{"formula": "Ga3B3As4Bi2", "sg": "P3m1", "case": "on the lattice of Ga3B3As4Sb2", "xc": "DFT-LDA", "density of states within about 0.4 eV of the Fermi energy [states/eV per atom]": 0.147}
{"formula": "Nb2W3TiC6", "sg": "P4mm", "xc": "DFT (PBEsol)", "density of states within about 0.4 eV of the Fermi energy [states/eV per atom]": 0.408}
{"formula": "La3Pd4Ag4", "sg": "Immm", "xc": "OFR2", "density of states within about 0.4 eV of the Fermi energy [states/eV per atom]": 0.484}
{"formula": "MgScRhPt", "sg": "P4/nmm", "xc": "DFT (PBEsol)", "density of states within about 0.4 eV of the Fermi energy [states/eV per atom]": 0.356}
{"formula": "CaCuAuSn2", "sg": "P-1", "xc": "SOGGA", "density of states within about 0.4 eV of the Fermi energy [states/eV per atom]": 0.391}
{"formula": "Ni6Cu2SnPb11", "sg": "Pm", "xc": "hybrid DFT (HSE06)", "density of states within about 0.4 eV of the Fermi energy [states/eV per atom]": 0.401}
{"formula": "RuCo3Si8", "sg": "Cmmm", "case": "at 8 GPa", "xc": "DFT-LDA", "density of states within about 0.4 eV of the Fermi energy [states/eV per atom]": 0.389}
{"formula": "Ru4Pt2NiAl7", "sg": "C2/m", "xc": "HISS", "density of states within about 0.4 eV of the Fermi energy [states/eV per atom]": 0.102}